Calculated properties

ωB97M-V/SMD//B3LYP-D4 with no outer waters gives the aqueous [Sn(C<sub>6</sub>H<sub>6</sub>O<sub>7</sub>)(H<sub>2</sub>O)] complex (distorted seesaw, singlet, ligand bound by 1 alcohol OH and 2 carboxyl O, protonated at carboxyl O and coordinated alcohol O; ligand, in any protonation state: citrate) a HOMO energy of -9.775 eV, an E(LUMO) (may correspond to a diffuse state) of 0.723 eV, a continuum solvation free energy ΔG<sub>solv</sub> of -157.4 kJ/mol and a total dipole μ<sub>tot</sub> of 9.30 D.
r2SCAN meta-GGA predicts that Zn_Ga at a perfect a-type screw dislocation in the basal plane in GaN (P6<sub>3</sub>mc, No. 186) (Burgers vector 1/3⟨11-20⟩, line along ⟨11-20⟩, core structure: shuffle set, in the middle of a six-membered ring, one defect per 12.7 Å of line) (remark: this method missed its lab check in Si) has a binding energy to the dislocation (positive = attractive) at a Fermi level 0.16 eV above the VBM of 0.71 eV and a binding energy to the dislocation (positive = attractive) at a Fermi level 2.15 eV above the VBM of 0.51 eV.
r2SCAN meta-GGA predicts that an O atom (bonded to 2 In, 1 Ga and 1 Zn; 2.96 Å from the defect) at an O vacancy holding two H (charge +2; as one H on metal and a hydroxyl; the missing O was bonded to 2 In and 2 Zn; nearest metals In at 1.9 Å, Zn at 2.1 Å, Zn at 2.2 Å, Ga at 3.1 Å and In at 3.2 Å) in amorphous In-Ga-Zn oxide (In:Ga:Zn = 1:1:4) (remark: not checked against measurements; a learned potential made the glass; without the cell's charged background, about 0.2 eV higher per unit of positive charge; with the core hole its sign may differ) has an initial-state O 1s core-level binding energy shift relative to the O average in the defect-free film of 0.11 eV and an initial-state O 1s core-level binding energy shift relative to the same atom in the defect-free structure of 0.10 eV.
r2SCAN+rVV10 gives an unsupported 10-cation-layer slab model of the rutile (P42/mnm) TiO<sub>2</sub> (001) surface (each face: 4 O sites substituted by 2 F per site, 2×2 cell, 84 Å²) (remark: not checked against measurements) a CN_eff (cation layer 1 from the surface, two-face average) of 4.5, a CN_eff (cation layer 2 from the surface, two-face average) of 5.5, a CN_eff (cation layer 3 from the surface, two-face average) of 5.6, a CN_eff (cation layer 4 from the surface, two-face average) of 5.85 and a CN_eff (cation layer 5 from the surface, two-face average) of 5.9.
rev-vdW-DF2 predicts that an ordered monolayer of the thiol C4H10S (R-SH → RS* + H*, R = butyl, H* on a surface anion) on clean rutile GeO<sub>2</sub>(110) slab (2.8 molecules per square nanometre, with 1 in the computational cell) (remark: this kind of calculation missed its lab check; sensitive to the slab's thickness) has a height of the monolayer's topmost atom above that of the uncoated surface, excluding hydrogen atoms of 4.0 Å.
harmonic transition-state theory on RPBE//rev-vdW-DF2 gives the elementary step Ti(CH<sub>3</sub>)Cl<sub>3</sub>* → Ti(CH<sub>2</sub>)Cl<sub>3</sub>* + H* on the H-precovered (17.1 per nm²) Al-terminated Al<sub>3</sub>Ti(110) surface (A = 1.4 nm²) (remark: the search may have missed a lower arrangement of the layer; a lower path may have been missed; any barrier to entering the layer is left out; may be too fast, as any rise to the separated fragments isn't counted) a common logarithm of the reaction probability per surface collision from the gas phase at 300 °C, layer blocking not included of -16.7.
PBEsol on HSE06 geometries predicts that C on O's site next to Ge on Ga's site in β-Ga2O3 (C2/m) (charge 0, spin 1/2, on the Ga site with 4 O at a mean 1.84 Å and the O site with 3 Ga at a mean 1.87 Å, about C1 symmetry, nucleus: O with 1 Ge at 1.81 Å and 3 Ga at 2.03 to 2.22 Å, 2.96 Å from the atom with the most spin) has a ¹⁷O isotropic hyperfine coupling constant of -6.72 MHz, an anisotropic ¹⁷O hyperfine coupling constant b (A∥ = a + 2b) of -1.99 MHz, a ¹⁷O NQCC of -4.22 MHz and a local spin population from Voronoi analysis of 0.011 electrons.
r2SCAN+rVV10 predicts that polar orthorhombic (Pca21) Hf0.5Zr0.5O2 with Er on 6.25% of the cation sites and compensating vacancies on 1.56% of the O sites (clamped to the polar phase's (111) plane at 0% biaxial strain, in its own lowest orientation, one quasi-random Hf15Zr15Er2O63 cell) (remark: not checked against measurements) has a shortest axis of the pseudocubic unit cell of 5.057 Å, a median of the three pseudocubic lattice parameters of 5.096 Å and a largest pseudocubic lattice parameter of 5.255 Å.
r2SCAN meta-GGA gives diffusive transport of zinc along the Σ3[1-10](112) symmetric tilt GB in rhodium (fcc) (remark: this method missed its lab check) a sum of migration energy along [1-10] and any defect formation energy of 2.43 eV and a sum of migration energy along [11-1] and any defect formation energy of 2.44 eV.
r2SCAN ΔSCF on r2SCAN+rVV10 geometries predicts that a surface Zr atom (bonded to 6 O, and to N of the adsorbate; 1.1 Å below the adsorbate-free surface's top heavy atom) beside the adsorbed product of the step O-H* + Ta(NMe2)5 → O-Ta(NMe2)4* + HNMe2 on hydroxylated monoclinic ZrO2(001), with 7.5 bridging OH per nm² (coverage 0.93 per nm²) (remark: its lab check passed, but had no case like this; the product may have lower forms; less sure for a transition metal in a compound) has a Zr 3d5/2 binding energy shift relative to the substrate peak of 0.01 eV, an initial-state contribution to the Zr 3d5/2 core-level shift relative to the substrate peak of 0.03 eV and a final-state term of ΔE<sub>B</sub>(Zr 3d5/2) relative to the substrate peak of -0.02 eV.
HSE06 + transition-state theory with r2SCAN prefactors predicts that H interstitial in amorphous In-Sn-O (In:Sn = 9:1) (mean across samples) (remark: a learned potential made the glass; the activation energy is too high, to judge by measurements on In-Ga-Zn oxides) has a log₁₀ D<sub>eff</sub> (cm² s⁻¹) at 100 °C, accounting for trapping in charge state -1, with the Fermi level at the conduction-band minimum of -17.3, a log₁₀ D<sub>eff</sub> (cm² s⁻¹) at 200 °C, accounting for trapping in charge state -1, with the Fermi level at the conduction-band minimum of -14.0, a log₁₀ D<sub>eff</sub> (cm² s⁻¹) at 300 °C, accounting for trapping in charge state -1, with the Fermi level at the conduction-band minimum of -11.8 and a log₁₀ D<sub>eff</sub> (cm² s⁻¹) at 400 °C, accounting for trapping in charge state -1, with the Fermi level at the conduction-band minimum of -10.3.
transition-state theory with Eckart tunneling on ωB97M-V//ωB97X-D3(BJ) gives the gas-phase abstraction Sc(acac)3 + CH3 → Sc(CH3C(O)CHC(CH2)O)(acac)2 + CH4 (acac: acetylacetonate) (remark: not checked against measurements) a log10 of the per-collision reaction probability at 100 °C in the high-pressure limit of -8.7, a log10 of the per-collision reaction probability at 200 °C in the high-pressure limit of -7.9, a log10 of the per-collision reaction probability at 300 °C in the high-pressure limit of -7.3 and a log10 of the per-collision reaction probability at 400 °C in the high-pressure limit of -6.8.
collision-limit rate theory on PBE0-D3(BJ)//ωB97X-D3(BJ) gives the gas-phase ligand exchange TaHF4 + AlH3 → TaH2F3 + AlH2F (remark: not checked against measurements; no saddle was found, and the real rate may be far lower; the pair may be trapped as a complex) a decadic logarithm of an upper limit on the reaction rate constant in cm³ per molecule per second at 100 °C in the high-pressure limit of -9.5, a decadic logarithm of an upper limit on the reaction rate constant in cm³ per molecule per second at 200 °C in the high-pressure limit of -9.4, a decadic logarithm of an upper limit on the reaction rate constant in cm³ per molecule per second at 300 °C in the high-pressure limit of -9.4 and a decadic logarithm of an upper limit on the reaction rate constant in cm³ per molecule per second at 400 °C in the high-pressure limit of -9.3.
CCSD(T)//ωB97X-D3(BJ) predicts that the protonolysis reaction SiHCl<sub>2</sub>OCH<sub>3</sub>(g) + CH<sub>3</sub>OH(g) → SiCl<sub>2</sub>(OCH<sub>3</sub>)<sub>2</sub>(g) + H<sub>2</sub>(g) (remark: the same calculation in ωB97M-V missed its lab check on activation energies) has an activation enthalpy at 298 K relative to the separated reactants on the singlet surface of 120.4 kJ/mol.
HSE06 on r2SCAN geometries predicts that an H atom (neighbours Ga at 1.59 Å (which has 4 O), Zn at 1.81 Å (3 O); nearest O at 2.74 and 2.75 Å; H at 2.20 Å) at an O vacancy holding two H (charge 0; as two H on metals; the missing O was bonded to 2 Ga and 1 Zn; nearest metals Ga at 1.8 Å, Ga at 2.1 Å, Zn at 2.1 Å, Ga at 3.5 Å and Zn at 3.7 Å) in a-Ga-Zn-O (cation ratio Ga:Zn = 1:1) (remark: such values missed their lab check, which had only other elements; a learned potential made the glass) has a ²H quadrupole coupling constant C_Q of 0.100 MHz and a quadrupole asymmetry parameter η of 0.05.
r2SCAN meta-GGA gives a nearest-neighbor O<sub>S</sub>–V<sub>Mo</sub> pair in 2H-MoS<sub>2</sub> (2H polytype, at the measured lattice, charge -2, C1 symmetry, local vibrational mode: the only one found about its light atoms) (remark: the structure may be metastable in r2SCAN) a Δω<sub>harm</sub> (¹⁶O → ¹⁸O at the defect O) of -29.9 cm^-1.
PBEsol ΔSCF on r2SCAN+rVV10 geometries predicts that a C atom (bonded to H, N and 2 C; one of 2 alike) of intact adsorbed SiH3(NiPr2) on adsorbate-free cubic-phase TaN(100) with structural distortion (areal coverage of 0.65 per square nanometer) (remark: not checked against measurements; the thin slab distorts; the surface is metastable, as it has a lower form; the slab is probably too thin, so it may be 0.4 eV off; at best metastable, as a reacted form is lower; the hole is probably overscreened in this small cell) has a core-level C 1s binding-energy shift (relative to C bonded to H, N and 2 C in gaseous SiH3(NiPr2), after adding the adsorbate-free surface's work function) of -1.43 eV.
LAK on r2SCAN geometries gives an In atom (neighbours O at 2.10, 2.20, 2.21 and 2.22 Å; nearest metal Ga at 3.07 Å; 3.54 Å from the defect) with the most spin in its sphere at interstitial H (charge 0; as a hydroxyl; nearest metals Ga at 2.4 Å, Zn at 2.6 Å, In at 2.7 Å, Ga at 3.2 Å and Zn at 3.2 Å) in low-density non-crystalline InGaZnO<sub>4</sub> (mass density 4.75 g/cm³) (remark: not checked against measurements; a learned potential made the glass; it may ionize in a larger cell; the isotropic part lacks core polarization) a ¹¹⁵In Fermi contact hyperfine coupling of 5881 MHz, a ¹¹⁵In hyperfine coupling tensor principal component (smallest in magnitude) of 5790 MHz, a principal hyperfine parameter A<sub>ii</sub> of ¹¹⁵In (second largest in magnitude) of 5795 MHz and a strongest principal hyperfine coupling to the indium-115 nucleus of 6058 MHz.
r2SCAN+rVV10 gives the band of the antisymmetric Si-C stretch of CH3 bonded to Si (mixed with the rock of CH3 bonded to Si; the lower in wavenumber of 2 such; one mode per cell) at the reacting site after the step N-H* + SiMe2(NMe2)2 → N-SiMe2(NMe2)* + HNMe2 on (0001) face of beta-Si<sub>3</sub>N<sub>4</sub> carrying 6.0 NH<sub>2</sub> sites and 6.0 NH sites per nm² (simulation cell of 1.5 nm²) (remark: not checked against measurements; the product may have lower forms) an infrared band strength per cell for out-of-plane polarisation of 0.0 km/mol.
transition-state theory on PBEsol with r2SCAN+rVV10's prefactor predicts that a single Ga adatom on Mo(110) (remark: the same calculation in r2SCAN+rVV10 missed its lab check on barriers) has a per-path rate constant for hopping in the lowest-barrier direction at 25 °C of 150000 s⁻¹, a per-path rate constant for hopping in the lowest-barrier direction at 100 °C of 4.2e+06 s⁻¹, a per-path rate constant for hopping in the lowest-barrier direction at 250 °C of 1.9e+08 s⁻¹ and a per-path rate constant for hopping in the lowest-barrier direction at 400 °C of 1.6e+09 s⁻¹.
PBEsol on HSE06 geometries predicts that a nearest-neighbor Al<sub>Si</sub>–O<sub>N</sub> pair in sinoite (Si<sub>2</sub>N<sub>2</sub>O) (charge +1, spin 1/2, about C1 symmetry, nucleus: Si with 1 O at 1.60 Å and 3 N at 1.70 to 1.76 Å, 1.76 Å from the atom with the most spin) has a local spin population from Voronoi analysis of -0.003 electrons.
HSE06 ΔSCF on r2SCAN geometries predicts that an O atom (neighbours Ga at 1.93 Å (which has 5 O), In at 2.05 Å (5 O), In at 2.15 Å (5 O); 2.51 Å from the defect) at an O vacancy with one H 2.5 Å away (charge -1; as H on metal; the missing O was bonded to 2 In, 1 Ga and 1 Zn; the metals nearest to the vacant site are In at 1.6 Å, Ga at 1.7 Å, Zn at 2.3 Å, In at 2.6 Å and In at 3.5 Å) in amorphous InGaZnO_x (In/Ga/Zn molar ratio 2/3/1) (remark: not checked against measurements; a learned potential made the glass; metals trap two of the electrons, and in HSE06 such forms are almost never as stable as charge +1; without the cell's charged background, about 0.2 eV higher per unit of positive charge) has a ΔBE(O 1s) relative to the O mean in the defect-free film of -0.88 eV.
r2SCAN meta-GGA gives the (10-14) face of SiC (P6<sub>3</sub>mc, No. 186) (4H polytype, 16.5 Å slab, relaxed in the 1×1 cell, cut between atomic planes 0.16 Å apart, with Si outermost on one side and C on the other, on the side cut with Si outermost, for the Si atom 0.69 Å below the outermost atom) (remark: may depend on the slab's thickness) an outward relaxation relative to the bulk-terminated position of -0.12 Å, a magnitude of the lateral shift from the unrelaxed bulk position of 0.11 Å, a Bader charge of 1.31 e, a nearest Si–C separation of 1.89 Å and a local magnetic moment of 0.06 μ_B.
HSE06 hybrid DFT gives Ir<sub>Sr</sub> in cubic SrTiO<sub>3</sub> (remark: a further charge may be stable) a highest stable charge state of 5 e and a lowest stable charge state q of -1 e.